{"formula": "Au₄InSi(100) slab", "sg": "#2", "case": "film thickness 13.4 Å", "xc": "LDA", "remark": "doubtful: it includes the strain energy of another functional's geometry", "E_surf [J/m²]": 1.02}